{"formula": "Ga5As4Sb", "sg": "Cm", "case": "(010) surface, 8.2 Å film", "xc": "PBEsol", "mean distance to the closest neighbouring atom [Å]": 2.457, "separation of the film's two opposite outermost atomic planes [Å]": 6.984, "minimum distance between any two atoms [Å]": 2.421}
{"formula": "Ti2AlAs(100) slab", "sg": "Imm2", "case": "5.1 Å thick film", "xc": "PBE", "mean distance to the closest neighbouring atom [Å]": 2.552, "separation of the film's two opposite outermost atomic planes [Å]": 3.869, "minimum distance between any two atoms [Å]": 2.501}
{"formula": "orthorhombic ZnSiN2(010) slab", "sg": "Pna2_1", "case": "6.2 Å thick film", "xc": "PBEsol", "mean distance to the closest neighbouring atom [Å]": 1.755, "separation of the film's two opposite outermost atomic planes [Å]": 5.139, "minimum distance between any two atoms [Å]": 1.654}
{"formula": "WMoS3Te", "sg": "Pmn21", "case": "sheet, 1 layer", "xc": "PBE+D3(BJ)", "mean distance to the closest neighbouring atom [Å]": 2.451, "out-of-plane distance between the outermost atoms [Å]": 3.516, "a-axis length [Å]": 3.247, "b lattice parameter [Å]": 5.572}
{"formula": "Cu3Al2(100) slab", "sg": "C2/m", "case": "3.5 Å thick film", "xc": "PBEsol", "mean distance to the closest neighbouring atom [Å]": 2.495, "separation of the film's two opposite outermost atomic planes [Å]": 2.360, "minimum distance between any two atoms [Å]": 2.485}
{"formula": "RuO2", "sg": "P42/mnm", "case": "(001) surface, 20.1 Å film", "xc": "PBEsol", "mean distance to the closest neighbouring atom [Å]": 1.912, "separation of the film's two opposite outermost atomic planes [Å]": 18.39, "minimum distance between any two atoms [Å]": 1.822}
{"formula": "ScInN2(10-10) slab", "sg": "R-3m", "case": "3.8 Å thick film", "xc": "PBEsol", "mean distance to the closest neighbouring atom [Å]": 2.124, "separation of the film's two opposite outermost atomic planes [Å]": 2.377, "minimum distance between any two atoms [Å]": 2.053}
{"formula": "corundum-type In2O3(0001) slab", "case": "7.3 Å thick film", "xc": "PBEsol", "mean distance to the closest neighbouring atom [Å]": 2.064, "separation of the film's two opposite outermost atomic planes [Å]": 4.899, "minimum distance between any two atoms [Å]": 1.988}
{"formula": "InGa2Se2S", "sg": "Cm", "case": "isolated sheet, 1-layer", "xc": "PBE+D3(BJ)", "mean distance to the closest neighbouring atom [Å]": 2.443, "out-of-plane distance between the outermost atoms [Å]": 5.250, "a-axis length [Å]": 3.795, "b lattice parameter [Å]": 19.73}
{"formula": "Hf2ZrTi2N5(010) slab", "sg": "Imm2", "case": "8.8 Å thick film", "xc": "PBEsol", "mean distance to the closest neighbouring atom [Å]": 2.123, "separation of the film's two opposite outermost atomic planes [Å]": 6.823, "minimum distance between any two atoms [Å]": 2.025}
{"formula": "CaCoNiAs2", "sg": "I-4m2", "case": "(100) surface, 4.0 Å film", "xc": "PBEsol", "mean distance to the closest neighbouring atom [Å]": 2.328, "separation of the film's two opposite outermost atomic planes [Å]": 3.088, "minimum distance between any two atoms [Å]": 2.222}
{"formula": "C54 TiSi2(001) slab", "sg": "Fddd", "case": "10.6 Å thick film", "xc": "PBEsol", "mean distance to the closest neighbouring atom [Å]": 2.509, "separation of the film's two opposite outermost atomic planes [Å]": 8.517, "minimum distance between any two atoms [Å]": 2.485}
{"formula": "low cristobalite (SiO2)", "case": "(100) surface, 7.6 Å thick film", "xc": "PBEsol", "mean distance to the closest neighbouring atom [Å]": 1.624, "separation of the film's two opposite outermost atomic planes [Å]": 4.578, "minimum distance between any two atoms [Å]": 1.618}
{"formula": "rutile TiO2(110) slab", "sg": "P4_2/mnm", "case": "6.4 Å thick film", "xc": "LDA", "mean distance to the closest neighbouring atom [Å]": 1.835, "separation of the film's two opposite outermost atomic planes [Å]": 5.925, "minimum distance between any two atoms [Å]": 1.760}
{"formula": "Au", "case": "(111) thin film, thickness of about 12 Å, with substitution of the outermost Au by Pd", "xc": "PBEsol", "remark": "doubtful", "mean distance to the closest neighbouring atom [Å]": 2.794, "out-of-plane distance between the outermost atoms [Å]": 9.120}
{"formula": "NaAgO(110) slab", "sg": "I4/mmm", "case": "13.2 Å thick film", "xc": "PBEsol", "mean distance to the closest neighbouring atom [Å]": 2.133, "separation of the film's two opposite outermost atomic planes [Å]": 11.09, "minimum distance between any two atoms [Å]": 2.031}